Calculated properties

We ran DFT-HSE06 on TiMo3S5Se3 (P3m1) (remark: doubtful: it includes the strain energy of another functional's geometry) and found that its formation energy per atom is -0.70 eV/atom.
We ran DFT-PBEsol on MgLaNO (Pmc21) and found that its formation energy per atom is -1.99 eV/atom.